Calculated properties

r2SCAN+rVV10 predicts that the band of the antisymmetric C-H stretch of CH3 bonded to N (the higher in wavenumber of 2 such; 5 modes per cell) at the reacting site after the step O-SiMe3* + Sn(NMe2)4 → O-Sn(NMe2)3* + SiMe3(NMe2) (earlier: SiMe3(NMe2) binds at O-H and loses NMe2 as HNMe2) on α-cristobalite SiO2(101) slab bearing 4.9 single silanols (≡Si-OH) per square nanometer of surface (1.6 nm² cell) (remark: such values missed their lab check in r2SCAN+rVV10; the product may have lower forms) has a harmonic wavenumber of the band's lowest mode of 3096 cm-1 and a harmonic wavenumber of the band's highest mode of 3115 cm-1. LAK with a full core hole on r2SCAN geometries gives an O atom (neighbours Ga at 1.88 Å (which has 4 O), Ga at 1.88 Å (4 O), Ga at 1.94 Å (4 O)) in amorphous In-Ga mixed oxide with a molar In-to-Ga ratio of 1:5 (defect-free, quenched sample 5, 1 eV broadening, energy scale calibrated to ZnO's measured peak) (remark: such values missed their lab check; a learned potential made the glass) an onset of the O K-edge absorption (where the cross-section reaches 0.25 Mb) of 532.89 eV, a centroid of the O K-edge absorption (over 528 to 548 eV) of 538.90 eV, a peak energy of the O K-edge absorption (1st of 3 peaks) of 534.6 eV, a peak energy of the O K-edge absorption (2nd of 3 peaks) of 538.2 eV and a peak energy of the O K-edge absorption (3rd of 3 peaks) of 542.5 eV.